First-principles data

Formula, Space group, System, Functional, Remark, ¹⁰¹Ru quadrupole coupling constant CQ [MHz]
α-Al2O3, R-3c, "interstitial Ru, charge 0, spin 1, about S6 symmetry, nucleus: Ru with 2 Al at 2.20 Å and 6 O at 2.22 Å, part of the defect and with the most spin", r²SCAN on HSE06 geometries, not checked against measurements; the ground state is unsure, 129
wurtzite AlN, P63mc, "Ru on Al's site, charge 0, spin 1/2, about C1 symmetry, nucleus: Ru with 4 N at 2.01 to 2.10 Å, part of the defect and with the most spin", DD-PBE0 on HSE06 geometries, not checked against measurements, -132
4H-SiC, P63mc, "Ru on Si's site, 4H polytype, charge +1, spin 1/2, on the hexagonal site of Si, about C1 symmetry, nucleus: Ru with 4 C at 1.95 to 1.97 Å, part of the defect and with the most spin", DD-PBE0 on HSE06 geometries, "not checked against measurements; sensitive to the k-mesh; rough, as it's sensitive to the k-mesh; the sign means little, as η is near 1", -152